First-principles data

crystal & symmetry & system & functional & result \\
\hline
Fe3Co2 & Fmmm & -1% biaxial strain in the (100) plane & PBEsol & lattice constant a 2.821 angstrom; lattice parameter b 3.908 angstrom; lattice parameter c 19.57 angstrom; mass density 8.786 g/cm3; mean nearest-neighbour distance 2.402 angstrom; minimum distance from Fe to its nearest neighbors 2.401 angstrom \\
LiCo6P4 & P-6m2 & +1.5% biaxial strain in the (10-10) plane & PET-OMAD-S (machine-learned potential) & elastic strain energy 5.505 meV per atom; average in-plane stress (σ_xx + σ_yy)/2 (tensile > 0) 5.303 GPa \\
Sr2PbSnO6 & Fm-3m & - & PBEsol & enthalpy of formation -1.98 eV per atom \\
SrSnS3 & R3m & - & HSE06@PBE & calculated lowest direct bandgap 1.014 eV \\